1. (100)-oriented TaAlB surface [Cmcm], 6.6 Å thick: HSE06 hybrid DFT density of states within about 0.2 eV of the Fermi level 0.420 states/eV per atom
2. Ga3Al2N2Sb3 [Cm]: DFT (PBEsol) formation energy -0.13 eV/atom
3. BaSr3La4N4Se4 [P1]: HSE06 hybrid DFT calculated band gap 2.33 eV
4. BaAl2O4 [P6322], Sc substituting for Al, 1 in 12: HSE06 hybrid DFT substitution energy -0.19 eV
5. Cs2LiCoC6N6 [Fm-3m], neutral N-on-C antisite, 32-atom cell, from the pure elements: HSE06 hybrid DFT (remark: doubtful: it includes the strain energy of another functional's geometry) formation energy 0.16 eV
6. TaTi5C4Si2 [P-3m1], neutral Si vacancy, 48-atom cell: r2SCAN meta-GGA mean outward shift of the defect site's first shell of neighbours 0.000 Å, largest shift of a host atom 0.165 Å
7. (110)-oriented Mg4ScZn5 surface [P4/mmm], 9.2 Å thick: DFT-LDA (remark: doubtful: the cells may differ in a second way, such as a distortion that only some of them made, so their differences needn't come from the stated change) density of states within about 0.2 eV of the Fermi level 0.490 states/eV per atom
8. TiTe2 [P63mc], neutral H at an interstitial site (H_i), Te-rich environment, 24 atoms per supercell: DFT-LDA (remark: doubtful: it includes the strain energy of another functional's geometry) formation energy 0.46 eV
9. Y2Ni4CuAs3 [P-4m2], neutral As vacancy (V_As) (4-fold site), calculated in a cell of 30 atoms: r2SCAN meta-GGA (remark: doubtful: the average over energy may be far from the value at the Fermi level itself, and can even change the other way) density of states within about 0.4 eV of the Fermi level 0.634 states/eV per atom
10. VMo2CrN4 [P3m1]: PBEsol+DMFT largest lasting moment of a d shell in the paramagnet 0.610 μB, largest instantaneous moment of a d shell 1.979 μB
11. CoGaSn [F-43m], substitutional Al impurity at the Ga site (Al_Ga), on 1 of 8 sublattice sites: revTPSS (remark: doubtful: it includes the strain energy of another functional's geometry) substitution energy -0.15 eV
12. (010)-oriented YSbS3 surface [P21/m], 12.2 Å thick: HISS calculated smallest direct gap 2.526 eV